compound; space group; method; average phonon frequency of the Ba atoms [cm-1]; average phonon frequency of the Bi atoms [cm-1]; average phonon frequency of the O atoms [cm-1]
BaBi2O6; #70; DFT-r2SCAN; 89; 150; 389